Crystal & Functional & Remark & Surface exchange barrier [eV] \\
\hline
adsorbed Ir monomer on compressively strained Cu(110) (3%, biaxial) & RPBE & not checked against measurements; the adatom is metastable, as it's lower once it enters or rearranges the surface; the adatom is partly embedded, or the surface buckles under it & 0.083 \\